Calculated properties

RPBE//r2SCAN+rVV10 run on amorphous SiO₂ surface with a coverage of 4.1 OH/nm², etch step (*O)2SiF2 + PF5(g) → (*O)SiF3 + *OPF4 (PF5 breaking the Si-O back bond; once the site has reacted with 1 HF), cleavage of the 1.59 Å bond of the Si initially coordinated by F at 1.57 and 1.58 Å and O at 1.59 and 1.61 Å, cell area 1.45 nm² (remark: not checked against measurements; one patch of a glass that a learned potential made; one site of one small amorphous model; the surface is metastable, as it has a lower form) finished: adsorption energy before reaction (negative if bound) = 0.31 eV, reaction energy (from the separated reactants to the product) = 0.07 eV
r2SCAN+rVV10 run on stepped silicon (001)-(2×1) surface, nonrebonded SB edge structure, all other surface sites capped by H, reaction SiHCl3(g) → SiCl3* + H* (dissociative adsorption) at two neighbouring atoms of a step's edge (bare Si and bare Si), surface supercell of 4.73 nm² (remark: not checked against measurements) finished: adsorption energy before reaction (negative if bound) = -0.38 eV, reaction energy (from the separated reactants to the product) = -2.18 eV
r2SCAN+rVV10 run on clean silicon (001) surface with a 2×1 reconstruction, reaction Si2H6(g) → Si2H5* + H* (dissociative adsorption; Si2H5 goes to the Ge atom and H to the Si atom) at neighbouring atoms of two dimers in one row (bare Si and bare Ge), surface supercell of 2.36 nm² (remark: not checked against measurements) finished: adsorption energy before reaction (negative if bound) = -0.62 eV